First-principles data

Task: estimate the r2SCAN+rVV10 result for the band of the bend of OH bonded to Si (mixed with the Si-O stretch of OH bonded to Si; the lower in wavenumber of 2 such; 3 modes per cell) at the reacting site after the step Hf-O-H* + TiCl4 → Hf-O-TiCl3* + HCl (earlier: HfCl4 binds at O-H and loses Cl as HCl, then H2O replaces the grafted group's Cl with OH, releasing HCl (three times)) on α-cristobalite SiO₂(101) with a single-silanol density of 4.9 nm⁻² (slab model with a cell area of 1.6 nm²) (remark: not checked against measurements; the product may have lower forms).
Answer: IIR per cell (E ⊥ surface) 150 km/mol